First-principles data

Within r²SCAN, tetragonal ErAsO4 [I41/amd] is found to have an electron effective mass of 0.46 m₀.
Within r²SCAN, Ag6ZnF12 [R-3] is found to have a mean Bader atomic volume of silver of 16.9 Å3, a mean Bader atomic volume of zinc of 8.4 Å3 and a mean Bader atomic volume of fluorine of 13.3 Å3.
Measurements on FeCr2O4 (chromite, spinel, Fd-3m) find a bulk modulus of 203.3 GPa (single crystal, 298 K, adiabatic). Within r2SCAN+U, FeCr2O4 [Cmcm] is found to have a pressure derivative of the band gap of 1.6 meV/GPa, a calculated volumetric deformation potential of the energy gap of -0.33 eV, a calculated volume deformation potential of the minimum direct band gap of -0.48 eV, a d(log moment)/d(log volume) of 0.12 and a K of 210 GPa.
monoclinic TlAgMnBr4 [P21/m] was studied in r2SCAN+U+rVV10, where its ΔEf equals -0.88 eV/atom.